Simulation summary

compound, space group, theory, ΔEf [eV atom⁻¹]
CTiO4, #65, GGA-PBE, -0.96
NaSr2CBr, P4mm, PET-OMAD-S (machine-learned potential), -0.22
ordered Bi2PTe2.5Se0.5, #156, PBE+D3(BJ), -0.08
SnSi3O8, R3m, r²SCAN, -2.52